DFT results

formula & system & functional & remark & VBM-referenced vertical level of monoclinic HfO$_{2}$, charge 0 to -1 [eV] & lattice relaxation energy following the vertical 0 → -1 transition [eV] & VBM-referenced vertical level of monoclinic HfO$_{2}$, charge -1 to 0 [eV] & lattice relaxation energy following the vertical -1 → 0 transition [eV] & mass-weighted atomic displacement on charge capture or emission, ΔQ (0/-1) [amu^½ Å] \\
\hline
interstitial H near the interface of monoclinic HfO2(001) on amorphous SiO2 & 1.6 Å into the amorphous SiO2 from interface 1, bonded to 1 O at charge +1, bonded to 1 Si at charge -1 & HSE06 hybrid DFT & one site in one model; a metastable level; includes a wider rearrangement of the stack; the H stays a proton, with its electrons on the stack's own atoms; this method missed its lab check; includes rebonding & 5.94 & 2.77 & 0.40 & 2.77 & 4.2 \\